Computed values

Within r2SCAN meta-GGA, Pt<sub>2</sub>RhGa intermetallic (space group P4/mmm) is found to have a Pt 5d projected DOS at the Fermi level (states/eV per Pt atom) of 0.50, a Rh 4d projected DOS at the Fermi level (states/eV per Rh atom) of 0.93, a Ga 4s projected DOS at the Fermi level (states/eV per Ga atom) of 0.21 and a Ga 4p projected DOS at the Fermi level (states/eV per Ga atom) of 0.13.